Computed values

Compound & Space group & Case & Theory & Remark & Result \\
\hline
ScTaO4 & Cmc21 & - & r2SCAN meta-GGA & - & longest Sc–neighbour distance in the first coordination sphere 2.533 Å \\
ordered MgS₀.₄Se₀.₄Te₀.₂ & Imm2 & - & DFT-LDA & doubtful & hole effective mass m_h* harmonically averaged over directions 0.531 m0 \\
Ge5Si9 & R3m & -0.75% uniaxial strain along [0001] & GFN1-xTB (tight binding) & - & m_e* 0.33 m0 \\
TaMo₅ & P2/m & [010] axis strained uniaxially by -1.5% & DFT-LDA & - & atomic volume 15 Å³/atom \\